Calculated properties

Within LDA, the PbTi3 (0001) surface (P6_3/mmc) (7.0 Å slab) is found to have a surface energy γ of 1.8 J m-2.
the CMoW (001) surface (P2_12_12) (12.0 Å slab) was studied in r2SCAN, where its surface energy γ equals 3.3 J m-2.
Within PET-OMAD-S (machine-learned potential), the GeSiTi (001) surface (C2/c) (10.8 Å slab) is found to have a surface energy γ of 1.8 J m-2.
the face-centered cubic Pd (001) surface (9.7 Å slab) was studied in EAM (force field), where its surface energy γ equals 1.4 J m-2. As measured, Pd (fcc, Fm-3m) has a mean surface energy of 2.1 J/m².
The (10-10) surface plane of cadmoselite (CdSe) (3.8 Å slab) was studied in LDA (remark: doubtful: it includes the strain energy of another functional's geometry), where its surface energy γ equals 0.4 J m-2.
Within rigid-ion Morse (force field), the h-MgO (0001) surface (8.5 Å slab) is found to have a surface energy γ of 0.9 J m-2. In the lab, MgO (Fm-3m) shows a mean surface energy of 1 J/m² (298 K, in vacuum or inert gas).
Within r2SCAN, the (11-20) surface of Al2NP (P3m1) (6.9 Å film) (remark: doubtful: it includes the strain energy of another functional's geometry) is found to have a surface energy γ of 0.5 J m-2.
the N2TaV (11-20) surface (P-6m2) (4.3 Å slab) was studied in PBE, where its surface energy γ equals 3.0 J m-2.
the AuInSn (11-20) surface (R-3m) (7.0 Å slab) was studied in r²SCAN+SOC (remark: doubtful: it includes the strain energy of another functional's geometry), where its surface energy γ equals 0.6 J m-2.
Within PBE, the AsIn3PSb (100) surface (Imm2) (10.9 Å slab) (remark: doubtful: it includes the strain energy of another functional's geometry) is found to have a surface energy γ of 0.4 J m-2.
Within vdW-DF-cx, the GeO4Ti (010) surface (Cmmm) (16.3 Å slab) (remark: doubtful: it includes the strain energy of another functional's geometry) is found to have a surface energy γ of 1.3 J m-2.
Within PBE, the (11-20) surface of PdInSn2 (P-3m1) (6.7 Å film) (remark: doubtful: it includes the strain energy of another functional's geometry) is found to have a surface energy γ of 0.6 J m-2.